Simulation summary

MACE-MPA-0 (machine-learned potential) gives NaErO2 [I41/amd] (remark: without LO-TO splitting) a highest zone-center phonon of 408 cm⁻¹.

PBEsol predicts that MoAu8 [I4/mmm] (remark: without LO-TO splitting) has a highest zone-center phonon of 164 cm⁻¹.

As measured, unstrained As (A7, R-3m) has a highest zone-centre phonon of 257 cm⁻¹ (A1g mode, approximate, Raman spectroscopy). rVV10 predicts that gray As (ε_[1-100] = -2%, uniaxial) (remark: without LO-TO splitting) has a highest zone-center phonon of 249 cm⁻¹.

PET-OMAD-S (machine-learned potential) predicts that Hf4ZnGaN2 [P-6m2] (remark: without LO-TO splitting) has a highest zone-center phonon of 534 cm⁻¹.

PBEsol predicts that Lu2ScAlO6 [C2/m] (ε_[010] = -3%, uniaxial) (remark: without LO-TO splitting) has a highest zone-center phonon of 752 cm⁻¹.

PET-OMat-S (machine-learned potential) predicts that Zr3As4 [I-43d] (remark: without LO-TO splitting) has a highest zone-center phonon of 200 cm⁻¹.

When MoO3 (α, orthorhombic, Pnma) is measured, the highest zone-centre phonon is 995 cm⁻¹ (powder, Raman-active modes only, Raman scattering). MACE-MPA-0 (machine-learned potential) predicts that MoO3 [P6/mmm] (remark: without LO-TO splitting) has a highest zone-center phonon of 706 cm⁻¹.

HSE06 predicts that ScPt5As [P4/mmm] (remark: without LO-TO splitting) has a highest zone-center phonon of 272 cm⁻¹.

SevenNet-l3i5 (machine-learned potential) predicts that Sr2BiSbO6 [C2/m] (remark: without LO-TO splitting) has a highest zone-center phonon of 658 cm⁻¹.

PET-OMat-S (machine-learned potential) gives NbNi7 [Fm-3m] (remark: without LO-TO splitting) a highest zone-center phonon of 276 cm⁻¹.

PET-OMat-S (machine-learned potential) predicts that ScAgCu4 [F-43m] (remark: without LO-TO splitting) has a highest zone-center phonon of 308 cm⁻¹.

PET-OMat-S (machine-learned potential) gives Ca4Ir2RuPtN4 [Fmmm] (remark: without LO-TO splitting) a highest zone-center phonon of 908 cm⁻¹.

MACE-MPA-0+D3(BJ) (machine-learned potential) predicts that PbLaPSe [R3m] (remark: without LO-TO splitting) has a highest zone-center phonon of 225 cm⁻¹.

MACE-MPA-0 (machine-learned potential) gives HfTiFe3P2 [R3m] (remark: without LO-TO splitting) a highest zone-center phonon of 306 cm⁻¹.

SevenNet-0 (machine-learned potential) predicts that VFe2 [I4/mmm] (remark: without LO-TO splitting) has a highest zone-center phonon of 249 cm⁻¹.

PBEsol gives Ba2AsTaO6 [Fm-3m] (remark: without LO-TO splitting) a highest zone-center phonon of 778 cm⁻¹.

PET-MAD-S 1.6 (machine-learned potential) predicts that ZrAuAl [Pnma] (remark: without LO-TO splitting) has a highest zone-center phonon of 352 cm⁻¹.

HSEsol gives Ba2AgTl4Al3 [P-4m2] (remark: without LO-TO splitting) a highest zone-center phonon of 261 cm⁻¹.

LDA gives AuPF6 [Fm-3m] (remark: without LO-TO splitting) a highest zone-center phonon of 798 cm⁻¹.

PET-OMAD-S+D3(BJ) (machine-learned potential) predicts that C12H18Cd2Cl4N6Te2 [P-1] (remark: without LO-TO splitting) has a highest zone-center phonon of 3278 cm⁻¹.

PBEsol gives CrOs3 [Pmmn] (remark: without LO-TO splitting) a highest zone-center phonon of 269 cm⁻¹.

PBEsol gives MgZnMo2O8 [P2] (remark: without LO-TO splitting) a highest zone-center phonon of 870 cm⁻¹.

rVV10 predicts that CH4N2O [P21212] (at 2 GPa) (remark: without LO-TO splitting) has a highest zone-center phonon of 3480 cm⁻¹.

r²SCAN gives β-BaB2O4 (uniaxially strained by +2% along [0001], zero transverse strain) (remark: without LO-TO splitting) a highest zone-center phonon of 1545 cm⁻¹.